Crystal & Case & Method & Remark & Reactive adsorption energy from the gas (negative if exothermic) [eV] \\
\hline
O3 adsorbed on β-Si3N4(0001) with 6.0 Si-H and 6.0 NH per nm² & coverage 0.67 per nm², reacted: split into OH (with H from the surface, on Si), O (on Si) and O (on N), 2 O-O bonds opened & HSE06-D3//r²SCAN+rVV10 & not checked against measurements; other products may be lower & -4.25 \\
TaF5 adsorbed at the bare (-111) face of monoclinic HfO2 & coverage 0.76 per nm², reacted: split into TaF4 (on Hf and O) and F (on Hf), 1 Ta-F bond opened & RPBE-D3//r²SCAN+rVV10 & not checked against measurements; counts from the monomer, though the vapour can be largely dimers; other products may be lower & -2.80 \\
ClF3 adsorbed at a hydroxylated wurtzite ZnO(0001) surface bearing 5.6 OH in bridging sites per nm² & coverage 0.92 per nm², reacted: split into F2Cl (on O and Zn) and F (on Zn), 1 Cl-F bond opened & ωB97M-V//r²SCAN+rVV10 & not checked against measurements; the slab has an unscreened polarization field; other products may be lower & -3.83 \\
Hf(NMe2)4 adsorbed on Ge(100)-(2×1), with one SH and one H on each dimer, and every SH on the same side of the row & coverage 0.78 per nm², reacted: HfC8H25N4 (with H from the surface, on S) & rev-vdW-DF2//r²SCAN+rVV10 & not checked against measurements; other products may be lower & -1.39 \\
CF on H-terminated Si(111), all top-layer Si dangling bonds capped by H & coverage 0.87 per nm², reacted: CHF (with H from the surface, on Si) & HSE06-D3//r²SCAN+rVV10 & not checked against measurements & -3.38 \\
atomic N adsorbed on GaN(0001), with H on three in four of the top Ga atoms & coverage 0.95 per nm², reacted: NH2 (with H2 from the surface, on Ga) & rev-vdW-DF2//r²SCAN+rVV10 & not checked against measurements; the slab has an unscreened polarization field; other products may be lower & -5.14 \\
CF3COOH adsorbed at the bare (-111) face of monoclinic ZrO2 & coverage 0.75 per nm², reacted: split into C2O2F3 (on Zr) and H (on O), 1 O-H bond opened & r²SCAN+rVV10 & not checked against measurements; other products may be lower & -2.93 \\